When interstitial N next to a vacancy of Al in Al5Mo in R-3c (vacancy on the 18e Al site) is calculated with LAK + defect scattering theory (remark: not checked against measurements; probably only metastable against splitting into two defects), the residual resistivity in the dilute limit (averaged over directions) is 29.7 μΩ cm per at.%. We ran r2SCAN on an interstitial ruthenium atom in Rh1 Si1 in Pnma (remark: not checked against measurements; it pushes an atom of Rh off its site) and found that its solution energy (against bulk Ru) is 3.09 eV. We ran PBEsol on HSE06 geometries on technetium replacing gallium in beta-Ga<sub>2</sub>O<sub>3</sub> in C2/m (charge +1, spin 3/2, on the Ga site with 6 O at a mean 2.00 Å, about Cs symmetry, nucleus: Tc with 6 O at 1.97 to 2.05 Å, part of the defect and with the most spin) (remark: transition-metal guests' couplings missed their lab check; the orbital term is left out, and may be large) and found that its isotropic ⁹⁹Tc hyperfine coupling a is -224 MHz and its axial ⁹⁹Tc hyperfine coupling b (A∥ = a + 2b) is 5.12 MHz. When the dissociation step *MoO(CH<sub>2</sub>CHCH<sub>2</sub>) → *MoO + *CH<sub>2</sub>CHCH<sub>2</sub> on the (111) facet of Mo is calculated with harmonic transition-state theory on RPBE//rev-vdW-DF2 (remark: DFT didn't follow the whole path), the log10 of the forward rate constant in s⁻¹ (200 °C) is 8.8, the log10 of the forward rate constant in s⁻¹ (300 °C) is 9.7, the log10 of the forward rate constant in s⁻¹ (400 °C) is 10.4 and the log10 of the backward rate constant in s⁻¹ (300 °C, per site at unit coverages) is 8.7. When anion-doped polar o-Hf<sub>0.5</sub>Zr<sub>0.5</sub>O<sub>2</sub> with 3.12% of the anion sites occupied by N and 1.56% of the O sites vacant as charge compensation ((111) film, 0% biaxial strain, Hf<sub>16</sub>Zr<sub>16</sub>O<sub>61</sub>N<sub>2</sub> SQS cell, homogeneous polarization switching with polar and spacer layers interchanged) is calculated with r2SCAN+rVV10, the volume per cation site (at the transition state) is 33.64 Å³ and the theoretical band gap (at the transition state) is 3.53 eV. When an extra N atom in amorphous Ti35Al15N50 (in one cell, at the most stable site, with nearby atoms Al 1.84, Ti 1.89, Ti 2.06, Ti 2.26, Ti 2.40 Å away, without zero-point energy) is calculated with PBEsol on rescaled r2SCAN geometries (remark: not checked against measurements; a learned potential made the glass), the solution energy at the most stable site (per atom, from N2 gas) is -2.41 eV. When the aqueous cleavage of the Zr-O bond of ZrF3-OSi(OH)3 (a cluster model of a silicate of Zr) by H3PO4 (3 further explicit waters, etchant at 1 mol/L, a path on which the metal first binds the new group) is calculated with ωB97M-V/C-PCM//B3LYP-D4 (remark: this method missed its lab check; includes the metal's uptake of water; the metal may hold too few waters; forms with a further bridge, which can be much lower, were left out), the Gibbs energy of the product complex relative to the separated reactants (25 °C) is -118.1 kJ/mol. We ran PBEsol ΔSCF on r2SCAN+rVV10 geometries on an N atom (in NH2; bonded to 2 H, and to 2 Cu of the surface; one of 2 alike) of the adsorbed product of the step N2H4 → NH2* + NH2* (N2H4 dissociates at its N-N bond) on pristine Cu(111) (1.14 nm⁻² coverage) (remark: the product may have lower forms) and found that its core-level N 1s binding energy (from the Fermi level, calibrated to one measured line) is 397.69 eV. When a Ga atom (bonded to 4 O; 3.51 Å from the defect) at an O vacancy with one H 3.7 Å away (charge -1; as H on metal; the missing O was bonded to 1 In and 2 Ga; the metals nearest to the vacant site are In at 1.5 Å, In at 2.0 Å, In at 2.4 Å, In at 3.3 Å and Ga at 3.3 Å) in amorphous oxide of In and Ga in the atomic ratio 1:1 is calculated with HSE06 on r2SCAN geometries (remark: such values missed their lab check; a learned potential made the glass; it may ionize in a larger cell; metals trap two of the electrons, and in HSE06 such forms are almost never as stable as charge +1), the quadrupole coupling C_Q of ⁷¹Ga is 16.5 MHz. When Zn<sub>2</sub>SnO<sub>4</sub> (P<sub>4122</sub>) with Ge replacing 6.25% of the Zn atoms, i.e. 1.5×10²¹ Ge atoms per cm³ (charge-neutral periodic doping, site bonded to 4 oxygen atoms, cell fixed to the undoped r2SCAN lattice, dopant site symmetry 2, no spin-orbit interaction) is calculated with TASK on r2SCAN geometries (remark: not checked against measurements; another form is close in energy, and other methods may prefer it), the band velocity relative to the undoped band's (corrected for the array's band folding, conduction band, at the level that one electron per dopant would reach) is 0.90, the spectral weight kept by the unfolded band (conduction band, at the level that one electron per dopant would reach) is 80 %, the share of the band on Ge (conduction band, at the level that one electron per dopant would reach) is 3.2 % and the share of the band on the replaced atom before doping (conduction band, at the level that one electron per dopant would reach) is 1.8 %. When the reaction Al(CH3)3Cl* → Al(CH3)3* + Cl* on Al/Cu-terminated θ-CuAl2(101) is calculated with rev-vdW-DF2 (remark: this method puts whole depositions too far uphill), the reaction energy (each species adsorbed separately) is -0.31 eV. When an O atom (of a hydroxyl; neighbours Ga at 1.95 Å (which has 5 O), Ga at 1.99 Å (5 O); H at 0.974 Å; 0.97 Å from the defect) at interstitial H (charge +1; as a hydroxyl; nearest metals Ga at 2.5 Å, Ga at 2.5 Å, Ga at 3.3 Å, Zn at 3.4 Å and Ga at 3.5 Å) in a-InGaZnO (In:Ga:Zn = 1:3:2) is calculated with HSE06 ΔSCF on r2SCAN geometries (remark: a learned potential made the glass; without the cell's charged background, about 0.2 eV higher per unit of positive charge), the core-level O 1s binding-energy shift (relative to its element's mean in the defect-free film) is 2.18 eV. We ran RPBE ΔSCF on r2SCAN+rVV10 geometries on a surface Pd atom (bonded to H and 9 Pd; level with the adsorbate-free surface's top heavy atom; one of 2 alike) beside reacted SiH(NMe2)3 (split into C6H18N3Si (on Pd) and H (on Pd)) on pristine Pd(111) (0.95 nm⁻² coverage) (remark: its lab check passed, but had no case like this; other products may be lower) and found that its core-level Pd 3d5/2 binding energy (from the Fermi level, calibrated to one measured line) is 335.09 eV and its core-level Pd 3d5/2 binding-energy shift (relative to the substrate's own line) is 0.01 eV. We ran r2SCAN on Pt_W substitutional defect in amorphous W<sub>39</sub>Si<sub>23</sub>N<sub>38</sub> (average over sites) (remark: not checked against measurements; a learned potential made the glass; sites were chosen for an easy hop of the host's atom) and found that its barrier to hop into a neighbouring W vacancy is 1.34 eV. When a Cl atom (bonded to B, and to Hf of the surface; Cl-B 1.97 Å, Cl-surface Hf 2.62 Å) of intact adsorbed BCl3 on am-HfO<sub>2</sub> with a surface F concentration of 6.7 at./nm² (0.84 nm⁻² coverage) is calculated with r2SCAN ΔSCF on r2SCAN+rVV10 geometries (remark: not checked against measurements; one small patch, and a learned potential made the glass; the surface is metastable, as it has a lower form), the core-level Cl 2p3/2 binding-energy shift (relative to Cl bonded to B in gaseous BCl3) is -1.78 eV, the initial-state part of the Cl 2p3/2 shift (relative to Cl bonded to B in gaseous BCl3) is -0.17 eV and the final-state (screening) part of the Cl 2p3/2 shift (relative to Cl bonded to B in gaseous BCl3) is -1.61 eV. When rutile GeO2 (P42/mnm) with Cl on 3.12% of the O sites (2.2×10²¹ cm⁻³) (periodic array of neutral dopants, at the undoped r2SCAN lattice, no spin-orbit coupling) is calculated with r2SCAN (remark: not checked against measurements), the number of free electrons per dopant is 1.